When Si: the Si(001) surface with 4 Cl and 2 Si added, structure 624bbf is calculated with r²SCAN, the relative energy (starting structure = 0) is -0.87 eV.